crystal	symmetry	system	functional	remark	result
CaSn$_2$	R$\bar{3}$m	(11$\bar{2}$0) surface plane, 11.1 Å thick layer	MS0	-	electron work function 3.87 eV
CNbV	P3m1	neutral carbon vacancy (next to 6 V), 36-atom supercell, referenced to the pure elements	HSE	doubtful: it includes the strain energy of another functional's geometry	defect formation enthalpy ΔH$_f$ 3.44 eV